{"formula": "VS", "sg": "P6₃/mmc", "xc": "DFT (HSE06)", "band gap of the HSE06 run from which G0W0 starts [eV]": 2.70}
{"formula": "CuCdO₂", "sg": "P2₁/c", "case": "start: HSE06", "xc": "DFT (HSE06)", "band gap of the HSE06 run from which G0W0 starts [eV]": 1.66}